Computed values

monoclinic MoP2O7 (space group C2)
functional: r2SCAN+U
density: 3.71 g/cm³
energy above competing phases: 20 meV/atom

alpha-Y2Si2O7 (space group P-1)
functional: r2SCAN meta-GGA
density: 4.37 g/cm³
energy above competing phases: 7 meV/atom
cohesive energy: 6.90 eV/atom
lab value: density 4.18 g/cm³ (α, theoretical (X-ray) density)

tetragonal Ti2ON (space group P4/mmm)
functional: r2SCAN meta-GGA
density: 5.44 g/cm³
energy above competing phases: 129 meV/atom
states at Fermi level: 0.54 per eV per atom

trigonal Mo6TlO17 (space group P-3m1)
functional: r2SCAN meta-GGA
density: 4.68 g/cm³
energy above competing phases: -10 meV/atom
cohesive energy: 5.57 eV/atom
states at Fermi level: 0.11 per eV per atom

trigonal CrInTeO6 (space group P321)
functional: r2SCAN meta-GGA
density: 6.33 g/cm³
energy above competing phases: 5 meV/atom
cohesive energy: 4.53 eV/atom

orthorhombic Ti3GeO8 (space group C222)
functional: r2SCAN+rVV10
density: 4.29 g/cm³
energy above competing phases: 39 meV/atom
cohesive energy: 6.44 eV/atom

rhombohedral Mo3Te4 (space group R-3)
functional: r2SCAN+rVV10
density: 7.40 g/cm³
energy above competing phases: -29 meV/atom
cohesive energy: 4.29 eV/atom
states at Fermi level: 0.37 per eV per atom

orthorhombic Fe3CaO5 (space group Cmcm)
functional: r2SCAN+U
density: 4.95 g/cm³
energy above competing phases: -3 meV/atom

tetragonal Sn4CaTe5 (space group I4/mmm)
functional: r2SCAN+rVV10
density: 6.00 g/cm³
energy above competing phases: 10 meV/atom
cohesive energy: 3.46 eV/atom

orthorhombic Pb3GeO8 (space group Immm)
functional: r2SCAN meta-GGA
density: 8.83 g/cm³
energy above competing phases: 73 meV/atom
cohesive energy: 3.99 eV/atom

triclinic V2ScO6 (space group P-1)
functional: r2SCAN+U
density: 4.00 g/cm³
energy above competing phases: 59 meV/atom

YGe3 (space group Cmcm)
functional: DFT (PBEsol)
density: 6.36 g/cm³
energy above competing phases: -2 meV/atom
states at Fermi level: 0.30 per eV per atom